Computed values

the gas-phase reaction SiH2(CH3)2 → SiH2CH3 + CH3
functional: optB88-vdW//PBE0-D3(BJ)
remark: not checked against measurements
enthalpy of reaction at 298 K: 357.8 kJ/mol

gas-phase reaction SeHPh → Se + C6H6
functional: CCSD(T)//PBE0-D3(BJ)
remark: not checked against measurements
enthalpy of reaction at 298 K: 153.1 kJ/mol

gas-phase reaction Si(iBu)(OMe)3 → SiH(OMe)3 + Me2C=CH2
functional: CCSD(T)//PBE0-D3(BJ)
remark: not checked against measurements
enthalpy of reaction at 298 K: 114.9 kJ/mol

the gas-phase oxygen transfer MoO3 + CO → MoO2 + CO2
functional: PBE0-D3(BJ)//ωB97X-D3(BJ)
remark: the same calculation in ωB97M-V missed its lab check on transition metals' reaction enthalpies
ΔH_rxn at 298 K: -2.6 kJ/mol